* (001)-oriented cubic IrSbTe surface (P213, cubic), film 6.4 angstroms in thickness: TASK conduction band minimum below the vacuum level 4.11 eV
* tetragonal Cu2U2As3O (P4/nmm, tetragonal), Si substituting for As (site 3 of 3), Si doping level: 8.33%: DFT (PBEsol) density of states within about 0.4 eV of the Fermi energy 1.353 states/eV per atom, spin polarization near EF 80.04 %, total spin moment per cell 15.62 Bohr magnetons, largest local spin magnetic moment μ_spin 1.708 Bohr magnetons
* (110)-oriented tetragonal Fe4MnHf5 surface (P4/mmm, tetragonal), film 4.4 angstroms in thickness: DFT (PBEsol) work function φ 4.04 eV
* monoclinic Pt2SnHfSe8 (P2/m, monoclinic), Cr substituting for Pt (site 2 of 2), on 1 of 4 sublattice sites: DD-RSH-CAM (remark: doubtful: the moment doesn't fit the electron count, so bands are partly filled on this k-mesh) computed maximum gap around the Fermi energy 0.436 eV, computed HOMO-LUMO gap 0.000 eV, total spin moment per cell 2.75 Bohr magnetons, largest local spin magnetic moment μ_spin 3.188 Bohr magnetons